[r2SCAN+rVV10, with faces that a learned potential relaxed and DFT didn't] CsMn2Se3 (#63): formation energy of a 5 nm particle, from slabs that a learned potential relaxed and DFT didn't = -0.940 eV per atom
[r2SCAN, with faces that a learned potential relaxed and DFT didn't] Fe6GaTe2 (#63): formation energy of a 5 nm particle, from slabs that a learned potential relaxed and DFT didn't = 0.158 eV per atom
[r2SCAN+rVV10, with faces that a learned potential relaxed and DFT didn't] La4SnO4Cl2 (#139): formation energy of a 5 nm particle, from slabs that a learned potential relaxed and DFT didn't = -3.092 eV per atom
[PBEsol, with faces that a learned potential relaxed and DFT didn't] CaB2O4 (Pbcn): formation energy of a 5 nm particle, from slabs that a learned potential relaxed and DFT didn't = -2.688 eV per atom
[r2SCAN, with faces that a learned potential relaxed and DFT didn't] Mn4AlBi4 (#87): formation energy of a 5 nm particle, from slabs that a learned potential relaxed and DFT didn't = 0.097 eV per atom
[r2SCAN, with faces that a learned potential relaxed and DFT didn't] AlF3 (aluminum fluoride) (#59): formation energy of a 5 nm particle, from slabs that a learned potential relaxed and DFT didn't = -3.755 eV per atom
[r2SCAN, with faces that a learned potential relaxed and DFT didn't] Sr2RuMoO8 (#82): formation energy of a 5 nm particle, from slabs that a learned potential relaxed and DFT didn't = -2.213 eV per atom
[PBEsol, with faces that a learned potential relaxed and DFT didn't] B2 ScPt (Pm-3m): formation energy of a 5 nm particle, from slabs that a learned potential relaxed and DFT didn't = -0.973 eV per atom
[r2SCAN, with faces that a learned potential relaxed and DFT didn't] ScTi3Sn7SbO16 (C2/m): formation energy of a 5 nm particle, from slabs that a learned potential relaxed and DFT didn't = -2.146 eV per atom
[r2SCAN, with faces that a learned potential relaxed and DFT didn't] Ti2WZn (Fm-3m), face: (1 0 0): formation energy of a 5 nm particle, from slabs that a learned potential relaxed and DFT didn't = 0.224 eV per atom
[r2SCAN, with faces that a learned potential relaxed and DFT didn't] Mn4Fe10Si4Bi5 (Cmmm), face: (1 1 1): formation energy of a 5 nm particle, from slabs that a learned potential relaxed and DFT didn't = 0.223 eV per atom
[r2SCAN, with faces that a learned potential relaxed and DFT didn't] Ta3V14S32 (#164): formation energy of a 5 nm particle, from slabs that a learned potential relaxed and DFT didn't = -1.020 eV per atom
[r2SCAN+rVV10, with faces that a learned potential relaxed and DFT didn't] MgIn2SnSb4 (I-42m): formation energy of a 5 nm particle, from slabs that a learned potential relaxed and DFT didn't = -0.021 eV per atom
[r2SCAN, with faces that a learned potential relaxed and DFT didn't] CaPt6Hg3B2 (P6/mmm), face: (0 0 1): formation energy of a 5 nm particle, from slabs that a learned potential relaxed and DFT didn't = -0.291 eV per atom
[r2SCAN+rVV10, with faces that a learned potential relaxed and DFT didn't] BiZrTe2 (#11): formation energy of a 5 nm particle, from slabs that a learned potential relaxed and DFT didn't = -0.567 eV per atom
[r2SCAN, with faces that a learned potential relaxed and DFT didn't] bcc Fe (Im-3m): formation energy of a 5 nm particle, from slabs that a learned potential relaxed and DFT didn't = 0.253 eV per atom